Simulation summary

We ran ωB97X-D3(BJ) on the transition state of the gas-phase ligand exchange GeH(CH2CH3)3 + Zn(C2H5)2 → Ge(CH2CH3)4 + ZnH(C2H5) (singlet path) and found that its Zn-H distance (forming bond) is 1.65 Å and its Zn-H Mayer bond order (forming bond) is 0.66.